BaRhAsO6 [P312] / DFT (r2SCAN) / linear pressure coefficient of Eg -0.5 meV/GPa / calculated V(dE_g/dV) 0.05 eV / calculated change in the smallest direct energy gap per unit volumetric strain -0.44 eV / volume dependence of the magnetic moment, ∂ln m/∂ln V 0.04 / bulk modulus −V(∂P/∂V) 100 GPa